Computed values

crystal	symmetry	case	method	remark	result
TaV2W3	P4/mmm	-	r²SCAN	-	mean density of states in a window of roughly ±0.4 eV centred on EF 0.806 states/eV per atom
SnPt3SSe7	P3m1	neutral vacant Se site (VSe) (site 5 of 7), 48-atom cell	LDA	-	mean density of states in a window of roughly ±0.4 eV centred on EF 0.243 states/eV per atom
Ta6WC7	P-1	neutral C vacancy (site 2 of 4), 42-atom cell	HSE06	-	mean density of states in a window of roughly ±0.4 eV centred on EF 0.273 states/eV per atom
Ti6TaAlC4	P-6m2	neutral Ti-on-Ta antisite defect (TiTa), 48-atom cell	HSE06	-	mean density of states in a window of roughly ±0.4 eV centred on EF 0.346 states/eV per atom
Zr2TaSe5Te	P1	neutral vacant Ta site (VTa), 36-atom cell	r2SCAN+rVV10	-	mean density of states in a window of roughly ±0.4 eV centred on EF 0.197 states/eV per atom
Ti2SnN	P63/mmc	-	LDA	-	mean density of states in a window of roughly ±0.4 eV centred on EF 0.650 states/eV per atom
YPd9In2	P4/mmm	substitutional Ni impurity at the Pd site (NiPd) (site 4 of 4), 1 in 18	SOGGA	-	mean density of states in a window of roughly ±0.4 eV centred on EF 0.781 states/eV per atom; spin polarization ratio near the Fermi energy -9.67 %; net spin magnetization integrated over the cell 0.846 Bohr magnetons; maximum atom-resolved spin moment 0.448 Bohr magnetons
CeOsSi3	I4mm	neutral Ce vacancy, 25-atom cell	GGA-PBEsol	-	mean density of states in a window of roughly ±0.4 eV centred on EF 1.263 states/eV per atom
Hf3S3Se2Te	P3m1	-	rVV10	doubtful	mean density of states in a window of roughly ±0.4 eV centred on EF 0.197 states/eV per atom
Y4TeSe2	R-3m	neutral Se vacancy, 28-atom cell	r²SCAN	-	mean density of states in a window of roughly ±0.4 eV centred on EF 0.646 states/eV per atom
LaRhAl4Si2	P4/mmm	-	HSE06	-	mean density of states in a window of roughly ±0.4 eV centred on EF 0.239 states/eV per atom
Mo2Ge3	C2/m	neutral Mo interstitial, 30-atom cell	HSE06	-	mean density of states in a window of roughly ±0.4 eV centred on EF 0.344 states/eV per atom